Simulation summary

Within PBEsol, double perovskite LiLa<sub>2</sub>RuO<sub>6</sub> is found to have a formation energy per atom of -2.52 eV/atom.
Within r²SCAN, zirconium zinc oxide (Zr<sub>3</sub>Zn<sub>2</sub>O) (P4<sub>1</sub>32) is found to have a modulus of elasticity in shear of 73 GPa and a Young's modulus (Y) of 185 GPa.